Computed values

Within r²SCAN on HSE06 geometries, the Ir_Zr defect in monoclinic zirconia [P21/c] (charge -2, spin 1/2, about C1 symmetry, nucleus: Zr with 7 O at 2.05 to 2.34 Å, 3.63 Å from the atom with the most spin) (remark: hardly checked against measurements for such a metal; this charge is never the stable one; the isotropic part lacks core polarization; in a test radical the isotropic part was over 25% off the all-electron value) is found to have a ⁹¹Zr anisotropic hyperfine coupling constant b (A∥ = a + 2b) of -1.46 MHz.